- Ag₃Cu₃Sn₂ (space group Pm), -0.8% uniaxial strain along [001]: PET-OMat-S (machine-learned potential) energy relative to the unstrained cell 0.144 meV/atom, uniaxial stress, positive in tension -0.358 GPa
- SnGe₄Si (space group C2), +1.8% shear strain between [100] and [010]: GFN1-xTB (tight binding) energy relative to the unstrained cell 1.032 meV/atom, shear stress 0.819 GPa
- ZrCo2 (space group Fd-3m), +1.5% biaxial strain in the (001) plane, other dimensions held: PET-OMat-S (machine-learned potential) energy relative to the unstrained cell 6.270 meV/atom, mean in-plane stress, positive in tension 4.635 GPa
- FeCoB (space group Pbcm), +0.75% uniaxial strain along [001]: MACE-MPA-0 (machine-learned potential) energy relative to the unstrained cell 0.477 meV/atom, uniaxial stress, positive in tension 2.325 GPa
- disilicon dinitride oxide (space group Cmc2₁), +3% biaxial strain in the (001) plane: LDA energy relative to the unstrained cell 24.00 meV/atom, mean in-plane stress, positive in tension 10.94 GPa
- BaSrTi2O6 (space group Amm2), +3.6% shear strain between [010] and [001]: MACE-MPA-0 (machine-learned potential) energy relative to the unstrained cell 1.142 meV/atom, shear stress 0.796 GPa
- Hf₂Zr₃CN₄ (space group I4mm), +2% uniaxial strain along [110]: PET-OMat-S (machine-learned potential) energy relative to the unstrained cell 6.218 meV/atom, uniaxial stress, positive in tension 7.958 GPa
- anti-CdCl2-type Cs2O (space group R-3m), +1.2% biaxial strain in the (0001) plane: GGA-PBEsol energy relative to the unstrained cell 0.817 meV/atom, mean in-plane stress, positive in tension 0.322 GPa